* Tl3AgI5 (space group P-62c): r²SCAN+rVV10 mean atoms-in-molecules (AIM) charge on Tl 0.61 e, mean atoms-in-molecules (AIM) charge on Ag 0.39 e, mean atoms-in-molecules (AIM) charge on I -0.44 e
* C₈H₁₈Cl₆N₁₀P₆ (space group P-1, No. 2): r²SCAN+rVV10 mean atoms-in-molecules (AIM) charge on C 0.24 e, mean atoms-in-molecules (AIM) charge on H 0.05 e, mean atoms-in-molecules (AIM) charge on P 3.49 e, mean atoms-in-molecules (AIM) charge on N -1.99 e, mean atoms-in-molecules (AIM) charge on Cl -0.63 e